Formula	Symmetry	Method	Result
Li2La2Ge3	Cmcm, orthorhombic	r²SCAN	nearest neighbours (Ge–Ge) 2.50 Å; nearest neighbours (Li–Ge) 2.63 Å; nearest neighbours (Li–La) 3.15 Å; nearest neighbours (La–Ge) 3.19 Å
RbTaTeO6	P-31c	r²SCAN	nearest neighbours (Te–O) 1.94 Å; nearest neighbours (Ta–O) 2.00 Å; nearest neighbours (Rb–O) 2.92 Å